Relaxed structures from a DFT study of these cases:
- a 2-atom Mg cluster on Ru(0001)
- a single Mg adatom on Ru(0001)
- a 3-atom Mg cluster on Ru(0001)
- a 4-atom Mg cluster on Ru(0001)
- a 5-atom Mg cluster on Ru(0001)
- a 6-atom Mg cluster on Ru(0001)

They can include metastable forms and reference structures, such as a clean host or a free molecule. Learned potentials proposed many of the starting structures, and made any amorphous part.

A slab (Mg6Ru64), relaxed in r2SCAN+rVV10 with the first 32 atoms held:
70
Lattice="10.7864 0 0 5.3932 9.3413 0 0 0 24.9" pbc="T T F"
Ru 0 0 2
Ru 2.697 0 2
Ru 5.393 0 2
Ru 8.09 0 2
Ru 1.348 2.335 2
Ru 4.045 2.335 2
Ru 6.742 2.335 2
Ru 9.438 2.335 2
Ru 2.697 4.671 2
Ru 5.393 4.671 2
Ru 8.09 4.671 2
Ru 10.786 4.671 2
Ru 4.045 7.006 2
Ru 6.742 7.006 2
Ru 9.438 7.006 2
Ru 12.135 7.006 2
Ru 2.697 1.557 4.127
Ru 5.393 1.557 4.127
Ru 8.09 1.557 4.127
Ru 10.786 1.557 4.127
Ru 4.045 3.892 4.127
Ru 6.742 3.892 4.127
Ru 9.438 3.892 4.127
Ru 12.135 3.892 4.127
Ru 5.393 6.228 4.127
Ru 8.09 6.228 4.127
Ru 10.786 6.228 4.127
Ru 13.483 6.228 4.127
Ru 6.742 8.563 4.127
Ru 9.438 8.563 4.127
Ru 12.135 8.563 4.127
Ru 14.831 8.563 4.127
Ru 4.064 2.327 6.208
Ru 12.12 2.327 6.208
Ru 5.399 4.674 6.242
Ru 10.786 4.674 6.242
Ru 13.485 4.692 6.208
Ru 8.092 9.339 6.242
Ru 8.092 0.001 6.263
Ru 6.752 2.332 6.257
Ru 9.432 2.332 6.257
Ru 8.092 4.677 6.255
Ru 6.748 7.005 6.254
Ru 9.437 7.005 6.254
Ru 12.137 7.017 6.257
Ru 14.834 7.017 6.257
Ru 10.797 9.338 6.257
Ru 16.174 9.338 6.256
Ru 2.698 1.628 8.257
Ru 5.383 1.565 8.319
Ru 8.091 1.565 8.318
Ru 10.802 1.566 8.319
Ru 3.988 3.86 8.257
Ru 6.734 3.863 8.337
Ru 9.45 3.863 8.337
Ru 12.197 3.858 8.257
Ru 5.364 6.236 8.337
Ru 8.092 6.229 8.345
Ru 10.819 6.237 8.337
Ru 13.485 6.214 8.319
Ru 6.721 8.587 8.337
Ru 9.462 8.588 8.337
Ru 12.131 8.561 8.319
Ru 14.839 8.56 8.318
Mg 2.695 0.392 10.496
Mg 5.056 4.475 10.496
Mg 11.129 4.483 10.495
Mg 8.092 4.417 10.602
Mg 6.522 7.134 10.602
Mg 9.66 7.137 10.603

A slab (Mg6Ru64), relaxed in r2SCAN+rVV10 with the first 32 atoms held:
70
Lattice="10.7864 0 0 5.3932 9.3413 0 0 0 24.9" pbc="T T F"
Ru 0 0 2
Ru 2.697 0 2
Ru 5.393 0 2
Ru 8.09 0 2
Ru 1.348 2.335 2
Ru 4.045 2.335 2
Ru 6.742 2.335 2
Ru 9.438 2.335 2
Ru 2.697 4.671 2
Ru 5.393 4.671 2
Ru 8.09 4.671 2
Ru 10.786 4.671 2
Ru 4.045 7.006 2
Ru 6.742 7.006 2
Ru 9.438 7.006 2
Ru 12.135 7.006 2
Ru 2.697 1.557 4.127
Ru 5.393 1.557 4.127
Ru 8.09 1.557 4.127
Ru 10.786 1.557 4.127
Ru 4.045 3.892 4.127
Ru 6.742 3.892 4.127
Ru 9.438 3.892 4.127
Ru 12.135 3.892 4.127
Ru 5.393 6.228 4.127
Ru 8.09 6.228 4.127
Ru 10.786 6.228 4.127
Ru 13.483 6.228 4.127
Ru 6.742 8.563 4.127
Ru 9.438 8.563 4.127
Ru 12.135 8.563 4.127
Ru 14.831 8.563 4.127
Ru 2.688 0.006 6.23
Ru 5.393 0 6.168
Ru 8.098 0.006 6.23
Ru 4.036 2.34 6.23
Ru 6.751 2.34 6.23
Ru 5.393 4.675 6.241
Ru 4.048 7.004 6.241
Ru 6.738 7.004 6.241
Ru 9.439 6.996 6.23
Ru 12.134 6.996 6.229
Ru 0 0.001 6.263
Ru 9.443 2.338 6.278
Ru 12.13 2.338 6.277
Ru 2.696 4.67 6.263
Ru 8.091 4.67 6.263
Ru 10.787 4.665 6.277
Ru 5.394 1.504 8.243
Ru 9.485 8.59 8.243
Ru 12.088 8.59 8.243
Ru 2.705 1.553 8.324
Ru 8.082 1.552 8.324
Ru 10.787 1.564 8.333
Ru 4.023 3.868 8.337
Ru 6.764 3.867 8.337
Ru 9.444 3.889 8.333
Ru 12.129 3.889 8.333
Ru 5.394 6.228 8.339
Ru 8.123 6.221 8.337
Ru 10.787 6.237 8.324
Ru 13.45 6.222 8.337
Ru 6.753 8.595 8.337
Ru 14.822 8.595 8.337
Mg 5.391 2.715 10.5
Mg 8.438 7.983 10.5
Mg 13.14 7.989 10.5
Mg 3.828 5.325 10.601
Mg 6.959 5.323 10.601
Mg 5.395 8.033 10.601

A slab (Mg6Ru64), relaxed in r2SCAN+rVV10 with the first 32 atoms held:
70
Lattice="10.7864 0 0 5.3932 9.3413 0 0 0 24.9" pbc="T T F"
Ru 0 0 2
Ru 2.697 0 2
Ru 5.393 0 2
Ru 8.09 0 2
Ru 1.348 2.335 2
Ru 4.045 2.335 2
Ru 6.742 2.335 2
Ru 9.438 2.335 2
Ru 2.697 4.671 2
Ru 5.393 4.671 2
Ru 8.09 4.671 2
Ru 10.786 4.671 2
Ru 4.045 7.006 2
Ru 6.742 7.006 2
Ru 9.438 7.006 2
Ru 12.135 7.006 2
Ru 2.697 1.557 4.127
Ru 5.393 1.557 4.127
Ru 8.09 1.557 4.127
Ru 10.786 1.557 4.127
Ru 4.045 3.892 4.127
Ru 6.742 3.892 4.127
Ru 9.438 3.892 4.127
Ru 12.135 3.892 4.127
Ru 5.393 6.228 4.127
Ru 8.09 6.228 4.127
Ru 10.786 6.228 4.127
Ru 13.483 6.228 4.127
Ru 6.742 8.563 4.127
Ru 9.438 8.563 4.127
Ru 12.135 8.563 4.127
Ru 14.831 8.563 4.127
Ru 5.394 0.007 6.25
Ru 1.347 2.33 6.249
Ru 6.735 2.329 6.239
Ru 9.437 2.334 6.242
Ru 2.699 4.672 6.247
Ru 5.396 4.675 6.242
Ru 8.099 4.668 6.222
Ru 10.782 4.669 6.233
Ru 4.051 7.004 6.237
Ru 6.737 7.015 6.245
Ru 12.134 7.015 6.222
Ru 5.397 9.338 6.247
Ru 8.086 9.334 6.244
Ru 8.093 0.001 6.264
Ru 4.045 2.335 6.25
Ru 9.442 7.003 6.252
Ru 2.708 1.538 8.337
Ru 10.729 1.531 8.292
Ru 8.089 1.569 8.312
Ru 4.051 3.899 8.341
Ru 6.791 3.908 8.28
Ru 9.441 3.889 8.31
Ru 12.114 3.899 8.328
Ru 5.393 6.228 8.319
Ru 8.03 6.191 8.292
Ru 10.861 6.188 8.309
Ru 13.478 6.3 8.281
Ru 14.845 8.549 8.308
Ru 6.725 8.561 8.321
Ru 9.446 8.55 8.335
Ru 12.137 8.555 8.314
Ru 5.406 1.563 8.35
Mg 9.432 6.818 10.439
Mg 11.919 2.181 10.537
Mg 13.405 4.995 10.54
Mg 4.079 0.623 10.592
Mg 5.628 3.34 10.559
Mg 3.356 2.825 12.444

A slab (Mg6Ru64), relaxed in r2SCAN+rVV10 with the first 32 atoms held:
70
Lattice="10.7864 0 0 5.3932 9.3413 0 0 0 24.9" pbc="T T F"
Ru 0 0 2
Ru 2.697 0 2
Ru 5.393 0 2
Ru 8.09 0 2
Ru 1.348 2.335 2
Ru 4.045 2.335 2
Ru 6.742 2.335 2
Ru 9.438 2.335 2
Ru 2.697 4.671 2
Ru 5.393 4.671 2
Ru 8.09 4.671 2
Ru 10.786 4.671 2
Ru 4.045 7.006 2
Ru 6.742 7.006 2
Ru 9.438 7.006 2
Ru 12.135 7.006 2
Ru 2.697 1.557 4.127
Ru 5.393 1.557 4.127
Ru 8.09 1.557 4.127
Ru 10.786 1.557 4.127
Ru 4.045 3.892 4.127
Ru 6.742 3.892 4.127
Ru 9.438 3.892 4.127
Ru 12.135 3.892 4.127
Ru 5.393 6.228 4.127
Ru 8.09 6.228 4.127
Ru 10.786 6.228 4.127
Ru 13.483 6.228 4.127
Ru 6.742 8.563 4.127
Ru 9.438 8.563 4.127
Ru 12.135 8.563 4.127
Ru 14.831 8.563 4.127
Ru 2.697 0.005 6.237
Ru 1.353 2.333 6.237
Ru 4.045 2.336 6.24
Ru 9.437 2.333 6.221
Ru 10.78 4.679 6.225
Ru 13.478 4.678 6.238
Ru 6.739 7.006 6.221
Ru 9.442 6.997 6.226
Ru 10.791 9.334 6.238
Ru 6.742 2.336 6.259
Ru 5.394 4.671 6.259
Ru 8.085 4.668 6.26
Ru 12.139 7.008 6.264
Ru 14.824 7.003 6.25
Ru 13.477 9.337 6.25
Ru 16.177 9.34 6.252
Ru 2.679 1.547 8.344
Ru 5.373 1.541 8.335
Ru 8.155 1.537 8.293
Ru 10.784 1.569 8.309
Ru 4.021 3.883 8.335
Ru 9.48 3.858 8.304
Ru 12.088 3.911 8.281
Ru 10.782 6.225 8.309
Ru 13.492 6.224 8.326
Ru 5.409 6.295 8.293
Ru 8.081 6.281 8.305
Ru 9.431 8.514 8.281
Ru 6.751 8.555 8.309
Ru 12.136 8.572 8.326
Ru 14.823 8.558 8.313
Ru 6.717 3.878 8.372
Mg 8.235 4.753 10.501
Mg 3.984 0.491 10.562
Mg 6.899 1.862 10.562
Mg 2.418 3.205 10.562
Mg 5.062 5.043 10.562
Mg 4.769 2.753 12.401

A slab (Mg6Ru64), relaxed in RPBE with the first 32 atoms held:
70
Lattice="10.9376 0 0 5.4688 9.4723 0 0 0 25.2491" pbc="T T F"
Ru 0 0 2.028
Ru 2.735 0 2.028
Ru 5.469 0 2.028
Ru 8.203 0 2.028
Ru 1.367 2.368 2.028
Ru 4.102 2.368 2.028
Ru 6.837 2.368 2.028
Ru 9.57 2.368 2.028
Ru 2.735 4.737 2.028
Ru 5.469 4.737 2.028
Ru 8.203 4.737 2.028
Ru 10.937 4.737 2.028
Ru 4.102 7.104 2.028
Ru 6.836 7.104 2.028
Ru 9.57 7.104 2.028
Ru 12.305 7.104 2.028
Ru 2.735 1.579 4.185
Ru 5.469 1.579 4.185
Ru 8.203 1.579 4.185
Ru 10.937 1.579 4.185
Ru 4.102 3.947 4.185
Ru 6.836 3.947 4.185
Ru 9.57 3.947 4.185
Ru 12.305 3.947 4.185
Ru 5.469 6.315 4.185
Ru 8.203 6.315 4.185
Ru 10.937 6.315 4.185
Ru 13.672 6.315 4.185
Ru 6.837 8.683 4.185
Ru 9.57 8.683 4.185
Ru 12.305 8.683 4.185
Ru 15.039 8.683 4.185
Ru 2.726 0.007 6.317
Ru 5.469 0 6.26
Ru 8.211 0.007 6.317
Ru 4.091 2.372 6.317
Ru 6.846 2.372 6.317
Ru 5.469 4.742 6.327
Ru 4.106 7.102 6.327
Ru 6.831 7.102 6.327
Ru 9.572 7.094 6.317
Ru 12.303 7.093 6.317
Ru 0 0.001 6.351
Ru 9.574 2.37 6.362
Ru 12.301 2.37 6.362
Ru 2.733 4.736 6.351
Ru 8.204 4.736 6.351
Ru 10.938 4.732 6.362
Ru 5.469 1.528 8.359
Ru 2.741 1.575 8.438
Ru 8.196 1.575 8.438
Ru 10.938 1.586 8.444
Ru 4.077 3.923 8.45
Ru 6.86 3.923 8.45
Ru 9.577 3.943 8.444
Ru 12.299 3.944 8.444
Ru 8.236 6.305 8.45
Ru 10.937 6.323 8.438
Ru 13.639 6.306 8.45
Ru 6.844 8.716 8.45
Ru 9.615 8.709 8.359
Ru 12.26 8.708 8.359
Ru 15.031 8.716 8.45
Ru 5.469 6.315 8.455
Mg 5.467 2.769 10.657
Mg 8.541 8.086 10.657
Mg 13.337 8.091 10.657
Mg 3.882 5.4 10.76
Mg 7.055 5.398 10.76
Mg 5.47 8.146 10.76

A slab (Mg6Ru64), relaxed in PBEsol with the first 32 atoms held:
70
Lattice="10.7644 0 0 5.3822 9.3222 0 0 0 24.8492" pbc="T T F"
Ru 0 0 1.996
Ru 2.692 0 1.996
Ru 5.382 0 1.996
Ru 8.073 0 1.996
Ru 1.345 2.33 1.996
Ru 4.037 2.33 1.996
Ru 6.728 2.33 1.996
Ru 9.419 2.33 1.996
Ru 2.692 4.662 1.996
Ru 5.382 4.662 1.996
Ru 8.073 4.662 1.996
Ru 10.764 4.662 1.996
Ru 4.037 6.992 1.996
Ru 6.728 6.992 1.996
Ru 9.419 6.992 1.996
Ru 12.11 6.992 1.996
Ru 2.692 1.554 4.119
Ru 5.382 1.554 4.119
Ru 8.073 1.554 4.119
Ru 10.764 1.554 4.119
Ru 4.037 3.884 4.119
Ru 6.728 3.884 4.119
Ru 9.419 3.884 4.119
Ru 12.11 3.884 4.119
Ru 5.382 6.215 4.119
Ru 8.073 6.215 4.119
Ru 10.764 6.215 4.119
Ru 13.456 6.215 4.119
Ru 6.728 8.546 4.119
Ru 9.419 8.546 4.119
Ru 12.11 8.546 4.119
Ru 14.801 8.546 4.119
Ru 2.683 0.008 6.218
Ru 5.382 0 6.164
Ru 8.082 0.008 6.219
Ru 4.026 2.334 6.218
Ru 6.739 2.334 6.218
Ru 5.382 4.667 6.229
Ru 4.041 6.989 6.229
Ru 6.723 6.989 6.229
Ru 9.421 6.981 6.218
Ru 12.108 6.981 6.218
Ru 0 0.001 6.25
Ru 9.422 2.333 6.264
Ru 12.107 2.333 6.263
Ru 2.69 4.661 6.25
Ru 8.074 4.661 6.25
Ru 10.764 4.657 6.263
Ru 5.382 1.504 8.23
Ru 9.462 8.571 8.23
Ru 12.066 8.57 8.23
Ru 2.697 1.55 8.313
Ru 8.067 1.55 8.313
Ru 10.764 1.561 8.318
Ru 4.014 3.86 8.32
Ru 6.75 3.86 8.32
Ru 9.425 3.881 8.318
Ru 12.103 3.881 8.318
Ru 5.382 6.215 8.326
Ru 8.105 6.208 8.32
Ru 10.764 6.222 8.313
Ru 13.423 6.208 8.32
Ru 6.738 8.577 8.32
Ru 14.791 8.577 8.32
Mg 5.38 2.709 10.488
Mg 8.419 7.966 10.488
Mg 13.113 7.971 10.488
Mg 3.815 5.311 10.585
Mg 6.949 5.309 10.585
Mg 5.383 8.023 10.585

A slab (Mg6Ru64), relaxed in RPBE with the first 32 atoms held:
70
Lattice="10.9376 0 0 5.4688 9.4723 0 0 0 25.2491" pbc="T T F"
Ru 0 0 2.028
Ru 2.735 0 2.028
Ru 5.469 0 2.028
Ru 8.203 0 2.028
Ru 1.367 2.368 2.028
Ru 4.102 2.368 2.028
Ru 6.837 2.368 2.028
Ru 9.57 2.368 2.028
Ru 2.735 4.737 2.028
Ru 5.469 4.737 2.028
Ru 8.203 4.737 2.028
Ru 10.937 4.737 2.028
Ru 4.102 7.104 2.028
Ru 6.836 7.104 2.028
Ru 9.57 7.104 2.028
Ru 12.305 7.104 2.028
Ru 2.735 1.579 4.185
Ru 5.469 1.579 4.185
Ru 8.203 1.579 4.185
Ru 10.937 1.579 4.185
Ru 4.102 3.947 4.185
Ru 6.836 3.947 4.185
Ru 9.57 3.947 4.185
Ru 12.305 3.947 4.185
Ru 5.469 6.315 4.185
Ru 8.203 6.315 4.185
Ru 10.937 6.315 4.185
Ru 13.672 6.315 4.185
Ru 6.837 8.683 4.185
Ru 9.57 8.683 4.185
Ru 12.305 8.683 4.185
Ru 15.039 8.683 4.185
Ru 2.733 0.004 6.326
Ru 1.37 2.365 6.325
Ru 4.101 2.368 6.324
Ru 6.837 2.369 6.344
Ru 9.571 2.364 6.31
Ru 5.47 4.737 6.343
Ru 8.2 4.734 6.343
Ru 10.932 4.744 6.317
Ru 13.666 4.745 6.324
Ru 6.833 7.107 6.31
Ru 9.575 7.096 6.318
Ru 15.032 7.103 6.339
Ru 10.942 9.463 6.324
Ru 13.667 9.467 6.339
Ru 16.404 9.471 6.339
Ru 12.309 7.107 6.354
Ru 5.451 1.563 8.44
Ru 8.264 1.56 8.412
Ru 10.932 1.593 8.421
Ru 4.079 3.939 8.44
Ru 9.612 3.912 8.417
Ru 12.261 3.963 8.4
Ru 10.936 6.314 8.425
Ru 13.681 6.313 8.439
Ru 5.482 6.378 8.412
Ru 8.194 6.368 8.417
Ru 9.563 8.637 8.4
Ru 6.845 8.671 8.421
Ru 12.308 8.692 8.439
Ru 15.029 8.677 8.426
Ru 2.717 1.569 8.456
Ru 6.814 3.935 8.48
Mg 4.054 0.536 10.72
Mg 6.952 1.919 10.728
Mg 2.491 3.244 10.72
Mg 8.339 4.815 10.656
Mg 5.139 5.062 10.728
Mg 4.819 2.783 12.678

A slab (Mg6Ru64), relaxed in PBEsol with the first 32 atoms held:
70
Lattice="10.7644 0 0 5.3822 9.3222 0 0 0 24.8492" pbc="T T F"
Ru 0 0 1.996
Ru 2.692 0 1.996
Ru 5.382 0 1.996
Ru 8.073 0 1.996
Ru 1.345 2.33 1.996
Ru 4.037 2.33 1.996
Ru 6.728 2.33 1.996
Ru 9.419 2.33 1.996
Ru 2.692 4.662 1.996
Ru 5.382 4.662 1.996
Ru 8.073 4.662 1.996
Ru 10.764 4.662 1.996
Ru 4.037 6.992 1.996
Ru 6.728 6.992 1.996
Ru 9.419 6.992 1.996
Ru 12.11 6.992 1.996
Ru 2.692 1.554 4.119
Ru 5.382 1.554 4.119
Ru 8.073 1.554 4.119
Ru 10.764 1.554 4.119
Ru 4.037 3.884 4.119
Ru 6.728 3.884 4.119
Ru 9.419 3.884 4.119
Ru 12.11 3.884 4.119
Ru 5.382 6.215 4.119
Ru 8.073 6.215 4.119
Ru 10.764 6.215 4.119
Ru 13.456 6.215 4.119
Ru 6.728 8.546 4.119
Ru 9.419 8.546 4.119
Ru 12.11 8.546 4.119
Ru 14.801 8.546 4.119
Ru 2.691 0.005 6.224
Ru 1.35 2.329 6.224
Ru 4.037 2.331 6.228
Ru 6.728 2.331 6.246
Ru 9.418 2.328 6.209
Ru 5.383 4.662 6.246
Ru 8.069 4.659 6.248
Ru 10.758 4.669 6.213
Ru 13.451 4.669 6.226
Ru 6.725 6.992 6.208
Ru 9.422 6.982 6.213
Ru 14.794 6.989 6.238
Ru 10.769 9.314 6.226
Ru 13.449 9.317 6.238
Ru 16.144 9.321 6.239
Ru 12.114 6.994 6.252
Ru 2.674 1.544 8.329
Ru 5.362 1.538 8.32
Ru 8.139 1.533 8.278
Ru 10.762 1.566 8.294
Ru 4.013 3.875 8.32
Ru 9.46 3.851 8.289
Ru 12.063 3.903 8.266
Ru 10.76 6.213 8.294
Ru 13.464 6.212 8.311
Ru 5.397 6.282 8.278
Ru 8.065 6.268 8.29
Ru 6.737 8.537 8.294
Ru 9.411 8.496 8.266
Ru 14.793 8.541 8.298
Ru 12.112 8.555 8.311
Ru 6.703 3.87 8.357
Mg 3.976 0.49 10.542
Mg 6.885 1.858 10.543
Mg 2.413 3.198 10.542
Mg 8.218 4.743 10.482
Mg 5.052 5.032 10.542
Mg 4.76 2.747 12.378
